{"compound": "reaction CH3CH(CH3)OH* → CH3CH(CH3)O* + H* on Ir(111) precovered with 1.9 hfac per nm²", "system": "1.61 nm² cell, hfac: hexafluoroacetylacetonate", "method": "r2SCAN+rVV10//rev-vdW-DF2", "remark": "the same calculation in rev-vdW-DF2 missed its lab check on clean surfaces' barriers; any barrier to entering the layer is left out", "transition-state energy relative to the gas-phase reactant [eV]": -0.34}
{"compound": "cleavage of the bond between Al and N(CH3)2 in CpAl(N(CH3)2)2* yielding CpAl(N(CH3)2)* + N(CH3)2* on the Al/Ru-terminated RuAl(110) slab", "method": "optB88-vdW//rev-vdW-DF2", "remark": "the same calculation in rev-vdW-DF2 missed its lab check", "transition-state energy relative to the gas-phase reactant [eV]": -2.73}
{"compound": "reaction RuCp2* → Ru(cyclo[CCHCHCHCH])(Cp)* + H* on Ru(10-15) precovered with 8.9 O per nm²", "system": "1.69 nm² cell", "method": "r2SCAN+rVV10//rev-vdW-DF2", "remark": "the same calculation in rev-vdW-DF2 missed its lab check on clean surfaces' barriers; the layer has a lower arrangement that the search missed; the layer rearranges into a higher form than its reference, and a lower one may exist; the search may have missed a lower arrangement of the layer", "transition-state energy relative to the gas-phase reactant [eV]": -2.02}
{"compound": "reaction Ni(CH2CHCH2)(Cp)* → Ni(CH2CCH2)(Cp)* + H* on Si-terminated NiSi2(111) precovered with 5.2 CH2CHCH2 per nm²", "system": "1.15 nm² cell", "method": "r2SCAN+rVV10//rev-vdW-DF2", "remark": "the same calculation in rev-vdW-DF2 missed its lab check on clean surfaces' barriers; the layer has a lower arrangement that the search missed; the surface itself rearranges; counts from the reactant's rearranged layer; the top may be too high, as its layer is in a higher form than the reactant's; the search may have missed a lower arrangement of the layer", "transition-state energy relative to the gas-phase reactant [eV]": 1.83}
{"compound": "CH3CH2I* → C2H5* + I* over Mo(110) carrying 1.1 PhMe/nm²", "system": "1.75 nm² cell", "method": "rev-vdW-DF2", "remark": "this method missed its lab check on clean surfaces' barriers; any barrier to entering the layer is left out; further bonds break past the saddle", "transition-state energy relative to the gas-phase reactant [eV]": -1.18}
{"compound": "Si3H8* → SiH3SiHSiH3* + H* on I-precovered, Si-terminated tetragonal MoSi2(112) (5.6 I/nm²)", "system": "1.24 nm² cell", "method": "r2SCAN+rVV10//rev-vdW-DF2", "remark": "the same calculation in rev-vdW-DF2 missed its lab check on clean surfaces' barriers; the barrier may be far too high, as the path may not begin at the reactant's lowest pose; the surface itself rearranges; the layer rearranges into a higher form than its reference, and a lower one may exist; the search may have missed a lower arrangement of the layer", "transition-state energy relative to the gas-phase reactant [eV]": 0.82, "change in apparent activation energy relative to the clean surface, both measured from the gas phase [eV]": 1.01}
{"compound": "the reaction NiCp(NO)* → Ni(Cp)* + NO* on Ni/Si-terminated NiSi(111) precovered with 2.6 Si per nm²", "system": "1.16 nm² cell", "method": "RPBE//rev-vdW-DF2", "transition-state energy relative to the gas-phase reactant [eV]": -0.23, "change in apparent activation energy relative to the clean surface, both measured from the gas phase [eV]": 0.78}
{"compound": "CH3CH(CH3)OH* → CH3C(CH3)OH* + H* on Rh(111) already carrying 3.0 × 10¹⁴ PF3/cm²", "system": "1.01 nm² cell", "method": "r2SCAN+rVV10//rev-vdW-DF2", "remark": "the same calculation in rev-vdW-DF2 missed its lab check on clean surfaces' barriers; any barrier to entering the layer is left out; the slab's lower magnetic state isn't used", "transition-state energy relative to the gas-phase reactant [eV]": -0.44}